{"formula": "Mo1 Se4 W1", "sg": "P-6m2, no. 187", "case": "(0001) biaxial strain, ε = +1%", "xc": "PBE+D3(BJ)", "m_h* (harmonic average over directions) [m_0]": 0.820, "strain-induced change in total energy [meV/atom]": 2.609, "average of the two in-plane principal stresses (tension taken as positive) [GPa]": 2.184}
{"formula": "Y2In3GaN6", "sg": "Cm", "xc": "r²SCAN", "m_h* (harmonic average over directions) [m_0]": 1.512}
{"formula": "Cd3S2Se", "sg": "Cm", "case": "-0.75% biaxial strain in the (100) plane", "xc": "LDA", "m_h* (harmonic average over directions) [m_0]": 0.218, "strain-induced change in total energy [meV/atom]": 0.634, "average of the two in-plane principal stresses (tension taken as positive) [GPa]": -0.532}
{"formula": "Al2 As7 B3 Ga2", "sg": "I-4m2, no. 119", "case": "uniaxially strained by +2.4% along [100], zero transverse strain", "xc": "PBEsol", "m_h* (harmonic average over directions) [m_0]": 0.188, "strain-induced change in total energy [meV/atom]": 5.580, "uniaxial tensile stress (negative in compression) [GPa]": 3.928}
{"formula": "BaSrZr2O6", "sg": "Cmcm", "xc": "mBJ", "remark": "doubtful", "m_h* (harmonic average over directions) [m_0]": 2.453}
{"formula": "Br2 Cl1 Cs1 Pb1", "sg": "P4/mmm, no. 123", "xc": "LDA", "m_h* (harmonic average over directions) [m_0]": 0.113, "Voigt–Reuss–Hill shear modulus [GPa]": 9.88, "Young's modulus (Voigt–Reuss–Hill average) [GPa]": 26.40, "elastic tensor component C11 [GPa]": 64.17, "elastic tensor component C12 [GPa]": 6.94}
{"formula": "BST50 (BaSrTi2O6)", "sg": "P4/mmm, no. 123", "case": "fixed BaSrHf2O6 cell", "xc": "r²SCAN", "remark": "doubtful", "m_h* (harmonic average over directions) [m_0]": 1.274}
{"formula": "Ba1 Ca1 O6 Ti2", "sg": "Fm-3m, no. 225", "case": "fixed BaSrTi2O6 cell", "xc": "PBE", "remark": "doubtful", "m_h* (harmonic average over directions) [m_0]": 1.132}
{"formula": "B6Sb", "sg": "R-3m", "xc": "PBE", "m_h* (harmonic average over directions) [m_0]": 0.527, "Voigt–Reuss–Hill shear modulus [GPa]": 136.0, "Young's modulus (Voigt–Reuss–Hill average) [GPa]": 317.8, "elastic tensor component C11 [GPa]": 375.7, "elastic tensor component C12 [GPa]": 104.8}
{"formula": "Ge1 O6 Si2", "sg": "C2, no. 5", "xc": "PBEsol+D3(BJ)", "remark": "doubtful", "m_h* (harmonic average over directions) [m_0]": 3.361}
{"formula": "BaPbTi2O6", "sg": "Pmm2", "xc": "PBE+U", "remark": "doubtful", "m_h* (harmonic average over directions) [m_0]": 1.429}
{"formula": "In2TeSe", "sg": "P-6m2", "xc": "r2SCAN+D3(BJ)", "m_h* (harmonic average over directions) [m_0]": 0.145}
{"formula": "Ge3 Si2 Sn1", "sg": "I-4m2, no. 119", "xc": "PBE", "remark": "doubtful: the gap is so narrow that the bands may be inverted", "m_h* (harmonic average over directions) [m_0]": 0.080}
{"formula": "alpha-sodium aluminate", "case": "(0001) biaxial strain, ε = +1.2%", "xc": "PBE+D3", "m_h* (harmonic average over directions) [m_0]": 2.124, "strain-induced change in total energy [meV/atom]": 3.335, "average of the two in-plane principal stresses (tension taken as positive) [GPa]": 4.570}
{"formula": "Ge3 Hf3 N8", "sg": "P-6, no. 174", "xc": "LDA", "m_h* (harmonic average over directions) [m_0]": 1.277}
{"formula": "HfTiO4", "sg": "R-3m", "xc": "PBE", "m_h* (harmonic average over directions) [m_0]": 0.635}